Computed values

At the DFT-r2SCAN level, a (100) thin film of molybdenum monoboride (MoB) (about 8 Å thick, with tungsten in place of the outermost molybdenum) shows a D(E) averaged from about 0.2 eV below to about 0.2 eV above E_F of 0.525 states/eV per atom.

At the DFT-PBEsol level, the (110) facet of Ti3Al7 intermetallic (space group C2/m) (15.0 Å thick layer) shows a D(E) averaged from about 0.2 eV below to about 0.2 eV above E_F of 0.513 states/eV per atom.

At the HSE06+D3(BJ) level, an ultrathin sheet of Bi3S4 (bismuth sulfide) (space group R-3m) (2-layer) shows a D(E) averaged from about 0.2 eV below to about 0.2 eV above E_F of 0.286 states/eV per atom.

At the DFT (LDA) level, the (110) facet of CaIr2Sn2 intermetallic (space group P4/nmm) (8.7 Å thick layer) shows a D(E) averaged from about 0.2 eV below to about 0.2 eV above E_F of 0.574 states/eV per atom.

At the DFT-r2SCAN level, the (101) facet of Ti3Pd4 intermetallic (space group I4/mmm) (9.6 Å thick layer) shows a D(E) averaged from about 0.2 eV below to about 0.2 eV above E_F of 0.708 states/eV per atom.

According to SG4, NiBi4 intermetallic (space group P4/nbm) has a D(E) averaged from about 0.2 eV below to about 0.2 eV above E_F of 0.489 states/eV per atom.

According to DFT-PBEsol, a (11-20) film of BaAuGe (about 9 Å thick (on the ordered crystal's own axes)) has a D(E) averaged from about 0.2 eV below to about 0.2 eV above E_F of 1.000 states/eV per atom.

At the AM05 level, the (010) facet of HfIn2 intermetallic (space group Cmmm) (6.7 Å thick layer) (remark: doubtful) shows a D(E) averaged from about 0.2 eV below to about 0.2 eV above E_F of 0.505 states/eV per atom.

At the DFT-r2SCAN level, Nb2VC2 (niobium vanadium carbide) (space group C2/m) shows a D(E) averaged from about 0.2 eV below to about 0.2 eV above E_F of 0.409 states/eV per atom.

According to DFT-r2SCAN, Zr4InGeN2 (space group P-6m2) has a D(E) averaged from about 0.2 eV below to about 0.2 eV above E_F of 0.420 states/eV per atom.

According to DFT-PBEsol, LaYInGa intermetallic (space group P4mm) has a D(E) averaged from about 0.2 eV below to about 0.2 eV above E_F of 0.628 states/eV per atom, an average Fermi velocity of 3.459 10⁵ m/s, an arithmetic mean of the Voigt and Reuss shear moduli of 28.70 GPa, an aggregate Young's modulus Y (VRH) of 74.55 GPa, an elastic constant C11 of 78.98 GPa and an elastic constant C12 of 51.68 GPa.

At the DFT-PBEsol level, the (010) facet of CoMnS3 (cobalt manganese sulfide) (space group P2_1/m) (9.8 Å thick layer) (remark: doubtful) shows a D(E) averaged from about 0.2 eV below to about 0.2 eV above E_F of 0.597 states/eV per atom, a spin polarisation near the Fermi level of -7.93 % and a largest local spin magnetic moment μ_spin of 2.065 μ_B.

According to DFT-HSE06, the (001) facet of NiHfAs2 (nickel hafnium arsenide) (space group Pnma) (13.0 Å thick layer) has a D(E) averaged from about 0.2 eV below to about 0.2 eV above E_F of 0.325 states/eV per atom.

At the DFT-r2SCAN level, the (101) facet of FeZn intermetallic (space group P4/mmm) (10.5 Å thick layer) shows a D(E) averaged from about 0.2 eV below to about 0.2 eV above E_F of 0.538 states/eV per atom, a spin polarisation near the Fermi level of -47.74 % and a largest local spin magnetic moment μ_spin of 2.786 μ_B.

At the DFT-PBEsol level, the (010) facet of Ni2AuAgSn4 intermetallic (space group C2/m) (10.2 Å thick layer) shows a D(E) averaged from about 0.2 eV below to about 0.2 eV above E_F of 0.581 states/eV per atom.

At the DFT-r2SCAN level, GdAu2Si2 (gadolinium gold silicide) (space group I4/mmm) shows a D(E) averaged from about 0.2 eV below to about 0.2 eV above E_F of 0.246 states/eV per atom, a spin polarisation near the Fermi level of -4.81 % and a largest local spin magnetic moment μ_spin of 7.094 μ_B.